First-principles data

Calculations on hexagonal HfPdIn (P-62c, #190) with r2SCAN meta-GGA yield a DOS at the Fermi level of 0.36 per eV per atom.
Calculations on Cs3PmAc2Se6 (C2/m) with r²SCAN+rVV10 shifted to the HSE06 gap (remark: 4f levels left out) yield a lowest photon energy with direct absorption coefficient α_dir ≥ 1 μm⁻¹ of 3.26 eV, a computed absorption onset relative to the band gap of 0.27 eV, a lowest photon energy with direct absorption coefficient α_dir ≥ 10 μm⁻¹ of 3.43 eV, a 589 nm absorption coefficient due to k-conserving transitions of 0.00 per μm and a limiting efficiency of a 0.5-micrometre-thick solar cell based on the direct absorption spectrum of 2.3 %.
With r2SCAN meta-GGA, we obtain for trigonal DyTmO2(CN2) (P3m1, #156) an electron effective mass m* of 0.71 mₑ.
With r²SCAN+rVV10, we obtain for triclinic C14H10N2O (P-1, #2) a valence-band separation E_v1 − E_v2 of 0.06 eV.
Calculations on La2Rh3Si (R-3m) with r2SCAN meta-GGA yield a CIELAB lightness of 77, an a* coordinate in CIELAB color space of 0.00, a b* value of 3 and a CIE 1976 a,b chroma of 3.
Calculations on hexagonal YPt2Ga (P63/mmc, #194) with r2SCAN meta-GGA yield a spectral width of the hyperbolic regime of 0.00 eV and a mean imaginary part of the interband dielectric function from 800 to 2500 nm of 38.
With r2SCAN meta-GGA, we obtain for cubic VRuIrGa (F-43m, #216) a cell volume per atom of 13.6 Å3/atom.
With r²SCAN+rVV10, we obtain for K3NpS4 (P2/c) a computed bandgap of 0.66 eV.